Relaxed structures from a DFT study of interstitial O near the interface of amorphous HfO2 on amorphous InGa3Zn2O8

They can include metastable forms and reference structures, such as a clean host or a free molecule. Learned potentials proposed many of the starting structures, and made any amorphous part.

A periodic cell (Ga30Hf40In10O161Zn20, charge -2), relaxed in r2SCAN:
261
Lattice="11 0 0 0 11 0 0 0 25.96" pbc="T T T"
O 6.284 8.416 0.045
Ga 0.945 4.836 0.186
O 0.65 1.279 0.329
Ga 1.833 9.312 0.54
O 4.313 10.994 0.672
O 4.511 5.745 0.784
O 0.617 7.957 0.78
O 3.48 8.449 0.942
Zn 4.791 1.888 1.019
In 9.689 2.505 1.036
O 10.297 5.79 0.989
O 7.7 9.918 1.383
Zn 7.299 0.83 1.696
O 1.846 5.478 1.718
O 7.205 5.81 1.671
Zn 7.101 7.918 1.763
In 9.786 9.833 1.802
O 1.038 10.325 1.924
Ga 1.389 1.274 2.068
Zn 5.694 4.582 2.089
Ga 4.521 9.757 2.083
O 3.157 2.002 2.184
O 6.272 2.622 2.166
O 0.598 3.007 2.349
Ga 0.518 6.752 2.279
O 9.062 7.753 2.32
O 9.352 0.905 2.436
Ga 8.905 5.628 2.522
In 3.472 6.751 2.477
O 9.033 3.747 2.721
Zn 2.597 3.807 2.721
O 5.245 8.056 2.885
O 5.765 0.057 2.981
O 1.71 7.851 3.168
O 4.218 4.866 3.41
O 3.36 10.139 3.484
Zn 7.586 2.865 3.639
O 10.591 5.833 3.609
Zn 4.034 0.989 3.705
Ga 1.517 9.661 3.72
Ga 0.051 4.04 3.815
O 1.177 0.736 4.045
O 10.279 9.657 3.966
O 8.132 6.089 4.274
In 10.081 0.798 4.472
In 9.078 7.953 4.473
Ga 6.751 10.654 4.454
O 1.821 4.223 4.569
Ga 5.473 7.895 4.722
O 7.117 8.899 4.723
O 8.011 0.99 4.922
O 3.429 6.868 4.905
O 10.265 2.922 5.054
O 6.616 3.568 5.112
Ga 3.375 5.023 5.164
O 3.675 1.977 5.262
Ga 7.198 5.215 5.541
O 1.604 9.325 5.588
O 5.872 6.448 5.74
O 5.852 0.254 5.952
In 1.876 1.281 5.993
Zn 5.049 2.935 6.144
Ga 2.741 8.029 6.12
O 4.557 8.71 6.334
O 10.795 0.334 6.542
O 9.729 7.92 6.454
Ga 7.417 1.137 6.746
Zn 0.011 9.334 6.692
Ga 10.445 3.42 6.8
O 4.025 4.529 6.846
Ga 4.721 10.408 7.097
O 1.039 2.653 7.333
O 7.92 5.226 7.267
O 10.516 5.166 7.295
O 3.011 0.041 7.385
Zn 5.628 7.26 7.424
O 9.059 2.347 7.544
O 6.27 2.344 7.564
Ga 9.087 6.655 7.623
O 2.014 7.479 7.723
O 8.276 10.778 7.754
Ga 9.888 0.661 8.168
O 7.372 7.685 8.233
Zn 0.9 5.928 8.268
In 7.664 3.631 8.648
O 5.745 10.455 8.609
O 0.39 9.836 8.664
Ga 4.173 4.694 8.767
O 4.509 6.69 8.888
Ga 7.403 9.462 8.852
Ga 2.189 10.372 8.9
Zn 1.758 2.679 9.038
Zn 5.405 1.58 9.188
O 3.745 2.913 9.197
O 10.173 6.934 9.206
Ga 2.821 7.435 9.466
O 5.984 4.664 9.561
O 2.339 5.506 9.586
O 3.444 9.22 9.617
O 1.939 0.812 9.972
O 9.879 1.014 9.989
O 7.153 2.066 10.044
Ga 10.697 8.722 10.02
O 8.911 9.342 10.107
In 6.272 6.677 10.205
O 8.835 4.196 10.417
O 6.369 8.87 10.488
O 1.318 7.877 10.617
O 1.075 3.199 10.748
Ga 9.514 5.905 10.673
Ga 4.828 9.95 10.735
O 4.78 0.776 10.806
Ga 8.299 0.974 10.992
Zn 0.46 0.466 11.101
O 8.104 6.892 11.181
In 3.244 2.051 11.295
Ga 1.777 4.869 11.374
Zn 7.162 3.495 11.492
O 3.448 4.094 11.741
O 10.957 5.425 11.671
Ga 7.918 8.83 11.673
O 5.001 6.787 11.87
O 0.034 9.62 11.859
In 10.206 3.209 12.048
O 7.652 10.698 12.145
O 8.263 2.139 12.482
Ga 4.636 5.17 12.547
Ga 1.107 8.098 12.533
O 4.517 9.53 12.484
O 10.838 1.287 12.703
O 2.079 6.391 12.833
O 6.147 4.184 12.863
O 2.62 1.006 12.967
Zn 5.646 8.144 13.225
O 1.096 3.717 13.344
O 7.558 8.283 13.38
Zn 10.291 10.481 13.44
O 10.552 7.464 13.472
O 9.503 4.418 13.686
Zn 3.397 10.348 13.737
Hf 0.228 5.559 13.876
Hf 7.247 0.787 14.015
O 2.07 8.713 14.091
Hf 1.3 1.907 14.189
O 5.491 1.924 14.381
O 4.325 5.309 14.411
Zn 8.881 7.476 14.524
Hf 3.177 7.029 14.748
O 8.814 10.636 14.679
Hf 5.722 3.918 14.911
O 0.508 0.003 15.049
O 4.93 8.033 15.012
O 10.605 2.391 15.308
O 1.696 5.724 15.333
O 6.081 10.659 15.331
O 8.065 2.094 15.352
O 2.589 2.396 15.642
O 7.248 4.947 15.615
O 3.251 10.698 15.641
Hf 9.202 3.922 15.694
O 10.142 5.808 15.667
Hf 9.708 0.817 16.083
Hf 4.662 1.113 16.156
O 7.942 7.726 16.223
Hf 1.479 9.597 16.267
Hf 6.205 8.916 16.5
O 5.017 3.236 16.621
O 2.695 7.763 16.614
O 0.02 8.039 16.647
O 0.19 3.955 17.099
Hf 0.738 6.145 17.069
O 10.445 10.366 17.343
Hf 2.03 3.048 17.426
O 5.527 7.226 17.524
O 8.659 4.329 17.595
Hf 7.151 5.84 17.562
O 6.053 1.113 17.666
Hf 9.28 8.521 17.718
O 7.693 9.805 17.799
O 9.422 1.673 17.911
O 3.572 1.776 18.032
O 2.335 4.974 18.043
O 2.247 10.014 18
O 5.069 9.674 18.06
Hf 3.709 8.105 18.448
O 1.054 1.659 18.492
Hf 5.442 2.824 18.746
O 6.081 4.706 18.676
O 8.42 6.925 18.719
Hf 10.102 3.465 18.844
O 10.807 5.763 18.892
O 1.683 7.546 19.034
Hf 10.185 0.219 19.263
Hf 6.525 10.959 19.324
Hf 2.783 0.439 19.415
O 10.247 8.856 19.454
O 3.871 6.508 19.743
O 7.01 2.166 19.894
Hf 1.764 5.648 19.938
O 4.755 0.882 20.087
O 0.805 3.833 20.199
O 8.931 4.364 20.199
O 3.317 9.405 20.162
O 8.414 10.767 20.199
O 0.911 10.83 20.305
O 10.008 1.932 20.404
O 4.402 3.473 20.397
Hf 9.5 6.295 20.481
Hf 1.04 8.797 20.574
O 6.218 9.658 20.998
O 2.474 1.703 21.101
Hf 4.671 5.363 21.222
O 0.401 6.816 21.246
O 6.663 5.081 21.389
O 8.187 7.557 21.365
Hf 0.616 2.247 21.538
Hf 7.697 3.296 21.518
O 2.595 5.515 21.774
Hf 4.431 9.002 21.92
Hf 8.18 9.49 21.859
Hf 4.329 1.997 21.978
O 10.372 9.445 21.952
O 5.295 7.124 22.161
O 2.334 8.377 22.201
O 9.272 5.526 22.393
O 6.305 2.065 22.531
O 4.221 10.941 22.512
O 4.348 3.994 22.898
O 8.969 2.55 23.013
Hf 7.272 6.414 22.953
O 0.565 3.46 23.108
Hf 1.622 6.713 23.117
O 0.554 0.879 23.216
O 7.409 4.259 23.547
O 8.743 10.646 23.511
O 7.346 8.542 23.56
Hf 10.724 10.128 23.769
O 3.26 1.738 24.024
Hf 9.579 4.269 23.963
O 0.312 8.156 23.974
O 4.334 8.927 24.044
O 3.131 6.346 24.411
Hf 7.167 2.24 24.454
O 6.076 0.284 24.639
Hf 1.328 2.186 24.638
O 0.355 5.765 24.552
O 5.819 5.958 24.567
Hf 3.974 10.874 24.553
O 8.58 6.314 24.732
Hf 4.205 4.472 24.795
O 1.964 10.241 24.947
Hf 7.524 9.953 25.159
Hf 10.194 7.299 25.415
Hf 4.672 7.451 25.371
O 5.479 3.021 25.477
O 10.829 3.467 25.509
O 2.426 3.806 25.51
O 9.639 9.358 25.573
O 8.351 3.586 25.659
O 8.186 1.053 25.84
Zn 7.271 5.223 25.778

A periodic cell (Ga30Hf40In10O161Zn20, net moment 2 μB), relaxed in r2SCAN:
261
Lattice="11 0 0 0 11 0 0 0 25.96" pbc="T T T"
O 6.328 8.361 0.001
Ga 0.956 4.811 0.141
O 0.749 1.3 0.382
Ga 1.864 9.328 0.561
O 4.564 5.695 0.734
O 4.315 10.96 0.692
O 0.534 8.068 0.848
O 10.344 5.795 0.897
O 3.495 8.419 0.902
Zn 4.851 1.848 1.009
In 9.855 2.436 1.114
O 7.782 9.918 1.288
O 1.884 5.483 1.649
Zn 7.384 0.806 1.705
O 7.232 5.824 1.684
Zn 7.131 7.942 1.77
In 9.86 9.764 1.804
O 1.12 10.343 1.953
Ga 1.483 1.262 2.143
O 6.299 2.597 2.134
Zn 5.756 4.545 2.058
Ga 4.551 9.745 2.111
O 3.23 2.008 2.198
Ga 0.554 6.739 2.25
O 9.057 7.725 2.349
O 0.653 3.005 2.383
O 9.406 0.831 2.465
Ga 8.925 5.602 2.545
In 3.51 6.74 2.455
O 8.967 3.711 2.566
Zn 2.679 3.821 2.701
O 5.271 8.051 2.855
O 5.824 0.035 2.965
O 1.756 7.827 3.139
O 4.28 4.896 3.381
O 10.628 5.777 3.538
O 3.403 10.127 3.514
Zn 7.605 2.848 3.633
Zn 4.098 0.98 3.735
Ga 1.549 9.634 3.736
Ga 0.18 4.044 3.874
O 10.325 9.613 3.966
O 1.203 0.74 4.07
O 8.207 6.022 4.309
In 10.098 0.766 4.496
O 1.917 4.261 4.55
In 9.062 7.943 4.492
Ga 6.765 10.645 4.478
Ga 5.443 7.893 4.722
O 7.105 8.88 4.706
O 8.021 0.984 4.926
O 3.476 6.904 4.889
O 10.253 2.949 5.023
O 6.624 3.542 5.1
Ga 3.471 5.056 5.158
O 3.686 1.985 5.261
Ga 7.203 5.186 5.552
O 1.604 9.304 5.588
O 5.888 6.439 5.713
O 5.844 0.25 5.956
In 1.888 1.301 6.01
Ga 2.747 8.024 6.136
Zn 5.054 2.926 6.162
O 4.556 8.709 6.353
O 10.785 0.335 6.542
O 9.696 7.92 6.467
Zn 0 9.322 6.679
Ga 7.414 1.151 6.756
Ga 10.391 3.414 6.795
O 4.061 4.546 6.843
Ga 4.702 10.413 7.108
O 1.016 2.689 7.301
O 7.862 5.218 7.302
O 10.459 5.166 7.279
O 2.984 0.043 7.387
Zn 5.605 7.217 7.415
O 6.25 2.334 7.585
O 9.025 2.334 7.55
Ga 9.03 6.655 7.629
O 1.958 7.477 7.704
O 8.245 10.765 7.75
Ga 9.864 0.623 8.182
O 7.324 7.686 8.241
Zn 0.84 5.923 8.257
O 5.705 10.476 8.633
In 7.615 3.624 8.689
O 0.307 9.87 8.659
Ga 4.142 4.698 8.778
O 4.457 6.689 8.878
Ga 7.346 9.466 8.852
Ga 2.126 10.386 8.892
Zn 1.703 2.704 9.021
Zn 5.348 1.589 9.214
O 3.691 2.919 9.183
O 10.097 6.936 9.211
Ga 2.757 7.44 9.448
O 5.931 4.662 9.598
O 2.277 5.524 9.576
O 3.38 9.222 9.582
O 1.864 0.825 9.963
O 9.805 1.031 10.003
Ga 10.614 8.732 10.004
O 7.07 2.095 10.098
O 8.831 9.358 10.119
In 6.212 6.678 10.206
O 8.747 4.208 10.466
O 6.279 8.858 10.498
O 1.238 7.904 10.591
O 1.014 3.225 10.724
Ga 9.432 5.925 10.687
Ga 4.745 9.95 10.72
O 4.693 0.774 10.828
Ga 8.219 0.977 10.996
Zn 0.393 0.486 11.104
O 8.033 6.915 11.22
In 3.158 2.067 11.287
Ga 1.717 4.901 11.357
Zn 7.09 3.506 11.594
O 3.375 4.102 11.728
O 10.887 5.439 11.655
Ga 7.823 8.844 11.679
O 4.969 6.714 11.89
O 10.948 9.632 11.856
In 10.15 3.212 11.992
O 7.532 10.705 12.131
O 4.338 9.475 12.445
O 8.2 2.111 12.52
Ga 0.996 8.099 12.502
Ga 4.602 5.103 12.577
O 10.792 1.327 12.71
O 1.974 6.415 12.804
O 2.542 1.084 13.002
O 6.015 4.031 13.022
Zn 5.519 8.133 13.171
O 0.992 3.746 13.321
O 7.423 8.335 13.402
Zn 10.245 10.538 13.42
O 10.444 7.452 13.48
O 9.325 4.458 13.597
Zn 3.194 10.355 13.639
Hf 0.118 5.54 13.849
Hf 7.179 0.778 13.996
O 1.917 8.731 14.067
Hf 1.234 1.985 14.252
O 4.129 5.282 14.4
Zn 8.806 7.579 14.468
O 5.386 1.862 14.646
O 8.764 10.66 14.645
Hf 3.053 7.048 14.692
O 4.886 7.918 14.988
O 0.439 0.091 15.061
Hf 5.384 3.87 15.093
O 6.061 10.509 15.203
O 10.486 2.531 15.324
O 1.599 5.77 15.283
O 7.988 2.032 15.388
Hf 8.895 3.921 15.52
O 3.085 10.617 15.579
O 2.511 2.502 15.678
O 6.993 4.862 15.735
O 10.103 5.604 15.684
Hf 9.671 0.875 16.047
Hf 4.641 0.722 16.225
O 7.982 7.62 16.233
Hf 6.227 8.791 16.334
Hf 1.359 9.587 16.267
O 2.634 7.84 16.561
O 10.941 7.959 16.66
O 4.716 3.559 16.921
Hf 0.619 6.024 17.018
O 0.375 3.876 17.334
O 10.408 10.338 17.272
Hf 2.268 3.118 17.538
O 6.13 1.219 17.576
O 8.654 4.301 17.574
O 5.555 7.269 17.589
O 4.917 9.831 17.596
Hf 7.136 5.782 17.699
Hf 9.268 8.507 17.749
O 7.628 9.749 17.729
O 3.623 1.529 17.91
O 9.539 1.644 17.92
O 2.382 5.225 17.886
O 2.136 9.96 18.054
Hf 3.695 8.241 18.306
O 1.208 1.645 18.654
Hf 5.354 2.755 18.756
O 8.442 6.908 18.781
Hf 10.097 3.432 18.852
O 10.844 5.827 18.948
O 6.112 4.803 19.059
Hf 6.703 0.026 19.197
Hf 10.409 0.214 19.198
O 1.916 7.514 19.23
Hf 2.879 0.405 19.432
O 3.367 3.921 19.379
O 10.41 8.89 19.403
O 4.188 6.659 19.611
O 7.207 2.029 19.656
Hf 1.816 5.508 19.876
O 4.868 0.917 19.988
O 3.528 9.456 20.099
O 8.581 10.732 20.066
O 0.704 3.866 20.322
O 8.909 4.372 20.276
O 10.085 1.867 20.399
Hf 9.559 6.269 20.549
O 1.045 10.863 20.469
Hf 1.105 8.786 20.603
O 5.318 3.261 20.79
O 6.329 9.727 20.841
O 2.689 1.809 21.057
Hf 4.884 5.277 21.105
Hf 7.498 3.172 21.282
O 0.47 6.771 21.312
Hf 0.753 2.125 21.441
O 8.284 7.644 21.351
O 2.87 5.694 21.594
Hf 8.262 9.607 21.772
O 6.778 4.983 21.918
Hf 4.606 9.008 21.851
O 5.42 7.109 21.999
O 10.418 9.401 21.964
Hf 4.437 1.932 22.118
O 2.46 8.421 22.158
O 6.418 1.943 22.647
O 9.238 5.666 22.572
O 4.404 10.905 22.555
O 8.77 2.742 22.868
O 4.275 3.955 22.883
Hf 7.322 6.695 22.97
O 0.639 3.349 23.061
Hf 1.758 6.76 23.057
O 0.604 0.86 23.204
O 7.133 8.759 23.366
O 8.797 10.683 23.488
Hf 9.838 4.184 23.754
Hf 10.803 10.109 23.764
O 0.509 8.171 23.993
O 4.366 8.854 24.02
O 3.337 1.648 24.068
O 3.2 6.291 24.377
Hf 7.251 2.187 24.494
O 0.408 5.736 24.459
O 5.891 5.92 24.473
Hf 4.045 10.771 24.601
Hf 1.415 2.106 24.66
O 6.197 0.257 24.81
Hf 4.245 4.435 24.782
O 8.453 6.86 24.779
O 8.185 3.97 24.995
O 2.012 10.268 24.961
Hf 7.596 9.854 25.107
O 5.545 2.984 25.421
Hf 10.291 7.296 25.359
Hf 4.7 7.397 25.373
O 10.795 3.429 25.484
O 2.434 3.776 25.463
O 9.724 9.397 25.5
Zn 7.37 5.505 25.778
O 8.372 1.303 25.922

A periodic cell (Ga30Hf40In10O161Zn20, charge -2), relaxed in r2SCAN:
261
Lattice="11 0 0 0 11 0 0 0 25.96" pbc="T T T"
O 6.301 8.343 0.017
Ga 0.947 4.798 0.133
O 0.729 1.291 0.39
Ga 1.854 9.317 0.551
O 4.299 10.953 0.712
O 4.556 5.69 0.767
O 10.324 5.791 0.917
O 0.512 8.069 0.853
O 3.481 8.404 0.913
Zn 4.84 1.843 0.99
In 9.846 2.429 1.105
O 7.763 9.909 1.302
O 1.868 5.476 1.65
Zn 7.365 0.799 1.685
O 7.228 5.809 1.685
Zn 7.121 7.928 1.763
In 9.848 9.761 1.789
Zn 5.739 4.537 2.042
O 1.123 10.335 1.957
Ga 1.479 1.256 2.131
Ga 4.542 9.731 2.109
O 3.225 2.005 2.201
O 6.28 2.591 2.151
Ga 0.544 6.734 2.244
O 9.047 7.725 2.35
O 0.65 2.999 2.388
In 3.504 6.732 2.447
O 9.405 0.824 2.466
Ga 8.929 5.599 2.526
O 8.979 3.705 2.582
Zn 2.664 3.818 2.694
O 5.268 8.045 2.862
O 5.817 0.029 2.971
O 1.748 7.814 3.147
O 4.266 4.886 3.391
O 10.624 5.782 3.549
O 3.405 10.115 3.526
Zn 7.597 2.847 3.623
Zn 4.098 0.976 3.724
Ga 1.549 9.626 3.729
Ga 0.164 4.042 3.866
O 10.325 9.61 3.962
O 1.205 0.74 4.069
O 8.204 6.023 4.3
In 10.101 0.765 4.486
In 9.065 7.94 4.484
Ga 6.771 10.646 4.473
O 1.902 4.253 4.557
Ga 5.443 7.895 4.72
O 7.108 8.881 4.717
O 8.026 0.985 4.923
O 3.476 6.905 4.897
O 10.257 2.945 5.03
O 6.63 3.543 5.102
Ga 3.454 5.056 5.152
O 3.691 1.977 5.261
Ga 7.208 5.189 5.546
O 1.605 9.306 5.585
O 5.894 6.442 5.713
O 5.85 0.259 5.949
In 1.887 1.304 6.005
Ga 2.753 8.033 6.136
Zn 5.053 2.935 6.155
O 4.561 8.719 6.348
O 10.788 0.338 6.537
O 9.712 7.92 6.457
Ga 7.419 1.16 6.75
Zn 0.006 9.328 6.679
Ga 10.401 3.421 6.797
O 4.054 4.55 6.832
Ga 4.709 10.426 7.103
O 1.016 2.679 7.314
O 7.886 5.222 7.287
O 10.481 5.171 7.279
O 2.988 0.046 7.382
Zn 5.621 7.232 7.408
O 9.031 2.342 7.547
O 6.258 2.347 7.576
Ga 9.043 6.665 7.625
O 1.966 7.492 7.706
O 8.258 10.774 7.736
Ga 9.873 0.634 8.178
O 7.345 7.701 8.214
Zn 0.847 5.939 8.275
O 5.721 10.493 8.616
In 7.623 3.637 8.688
O 0.324 9.877 8.652
Ga 4.14 4.715 8.767
Ga 7.359 9.477 8.838
O 4.465 6.712 8.859
Ga 2.141 10.396 8.898
Zn 1.718 2.713 9.03
Zn 5.348 1.629 9.208
O 3.698 2.936 9.168
O 10.117 6.944 9.203
Ga 2.777 7.455 9.447
O 5.934 4.692 9.548
O 2.298 5.532 9.57
O 3.4 9.239 9.585
O 1.867 0.834 9.96
O 9.813 1.038 9.996
Ga 10.633 8.745 10.006
O 7.073 2.118 10.099
O 8.851 9.368 10.097
In 6.217 6.692 10.199
O 8.771 4.21 10.441
O 6.303 8.876 10.466
O 1.26 7.915 10.572
O 1.061 3.227 10.749
Ga 9.448 5.922 10.681
Ga 4.774 9.976 10.718
O 4.678 0.797 10.791
Ga 8.228 1.002 11.002
Zn 0.398 0.487 11.104
O 8.045 6.922 11.178
In 3.153 2.079 11.313
Ga 1.747 4.922 11.375
Zn 7.148 3.529 11.612
O 10.902 5.431 11.639
O 3.417 4.119 11.713
Ga 7.846 8.865 11.655
O 10.966 9.636 11.841
O 4.943 6.79 11.851
In 10.189 3.209 12.032
O 7.531 10.723 12.115
O 8.238 2.129 12.512
Ga 1.036 8.103 12.491
O 4.421 9.547 12.455
Ga 4.595 5.181 12.557
O 10.837 1.319 12.719
O 1.999 6.41 12.758
O 2.579 1.086 13.029
O 6.077 4.193 12.964
Zn 5.558 8.168 13.18
O 1.032 3.755 13.351
O 10.466 7.477 13.447
O 7.465 8.342 13.359
Zn 10.306 10.534 13.451
O 9.36 4.45 13.589
Zn 3.269 10.364 13.694
Hf 0.133 5.566 13.846
Hf 7.178 0.747 14.027
O 1.99 8.744 14.013
Hf 1.275 1.988 14.295
O 4.158 5.332 14.387
O 5.434 1.962 14.477
Zn 8.841 7.638 14.482
O 8.793 10.638 14.646
Hf 3.089 7.103 14.728
Hf 5.466 3.936 15.015
O 4.918 7.985 14.977
O 0.477 0.085 15.082
O 10.51 2.506 15.318
O 1.587 5.863 15.255
O 6.013 10.604 15.261
O 8.004 2.019 15.391
Hf 8.956 3.914 15.545
O 3.16 10.637 15.626
O 2.59 2.417 15.707
O 7.06 4.874 15.708
O 10.102 5.635 15.65
Hf 9.683 0.861 16.067
Hf 4.552 1.022 16.144
O 7.99 7.699 16.205
Hf 1.417 9.61 16.335
Hf 6.2 8.847 16.423
O 2.717 7.902 16.576
O 10.972 8 16.648
O 4.756 3.378 16.775
Hf 0.619 6.047 17.04
O 0.409 3.876 17.294
O 10.412 10.356 17.302
O 8.731 4.305 17.547
O 5.593 7.164 17.497
O 6.006 1.172 17.572
Hf 2.309 3.179 17.62
Hf 7.158 5.77 17.675
Hf 9.281 8.526 17.724
O 7.671 9.804 17.701
O 2.357 5.311 17.768
O 3.549 1.483 17.913
O 9.551 1.663 17.919
O 5.04 9.652 17.921
O 2.074 10.017 18.104
Hf 3.753 8.053 18.421
O 1.174 1.735 18.776
Hf 5.259 2.773 18.794
O 8.459 6.915 18.758
Hf 10.162 3.453 18.852
O 6.184 4.668 18.925
O 10.847 5.775 18.943
O 1.814 7.511 19.132
Hf 10.323 0.213 19.244
Hf 6.587 10.971 19.169
O 3.396 3.744 19.334
O 10.366 8.879 19.414
Hf 2.815 0.419 19.461
O 7.134 1.959 19.659
O 4.075 6.516 19.698
Hf 1.969 5.514 19.813
O 4.793 0.92 20.045
O 3.42 9.406 20.143
O 8.505 10.712 20.074
O 0.748 3.899 20.328
O 8.914 4.37 20.261
O 10.022 1.891 20.421
Hf 9.572 6.268 20.523
O 0.965 10.848 20.469
Hf 1.111 8.761 20.55
O 5.371 3.28 20.831
O 6.263 9.68 20.85
Hf 4.811 5.277 21.141
O 2.636 1.688 21.195
Hf 7.488 3.151 21.23
O 0.458 6.804 21.294
O 8.252 7.625 21.343
Hf 0.732 2.164 21.41
O 2.782 5.554 21.696
Hf 8.204 9.591 21.763
O 6.781 4.996 21.884
Hf 4.542 8.978 21.863
O 5.375 7.09 22.048
O 10.345 9.403 21.958
Hf 4.445 1.905 22.08
O 2.432 8.38 22.18
O 6.427 1.9 22.649
O 9.252 5.665 22.568
O 4.413 10.877 22.584
O 8.747 2.743 22.873
O 4.273 3.894 22.915
Hf 7.311 6.668 22.946
Hf 1.723 6.714 23.03
O 0.622 3.345 23.074
O 0.548 0.857 23.218
O 7.107 8.733 23.384
O 8.738 10.682 23.497
Hf 9.821 4.175 23.745
Hf 10.744 10.102 23.733
O 0.458 8.165 23.987
O 4.33 8.837 24.043
O 3.324 1.628 24.107
O 3.171 6.264 24.402
Hf 7.249 2.175 24.475
O 0.391 5.731 24.482
O 5.868 5.891 24.487
Hf 1.397 2.078 24.645
Hf 4.035 10.766 24.606
O 6.183 0.25 24.845
Hf 4.221 4.407 24.779
O 8.436 6.837 24.779
O 8.176 3.957 25.005
O 2.006 10.265 24.969
Hf 7.565 9.828 25.101
O 5.545 2.98 25.439
Hf 10.269 7.294 25.352
Hf 4.677 7.37 25.357
O 10.78 3.422 25.488
O 2.418 3.751 25.485
O 9.687 9.389 25.507
Zn 7.35 5.49 25.772
O 8.361 1.307 25.936
